At the rVV10 level, Pd2PtSn [P4/mmm] (-4.5% biaxial strain in the (001) plane) (remark: without LO-TO splitting) shows a top zone-centre optical mode of 220 1/cm.

According to GAM, CsNa₂NbO₄ [I-42m] (in the unit cell of Na₂TlNbO₄) (remark: without LO-TO splitting) has a top zone-centre optical mode of 784 1/cm.

According to LDA, Bi₂Se₅ [C2/m] (remark: without LO-TO splitting) has a top zone-centre optical mode of 193 1/cm.

According to r²SCAN, As₂BrHSr₄ [R-3m] (remark: without LO-TO splitting) has a top zone-centre optical mode of 640 1/cm.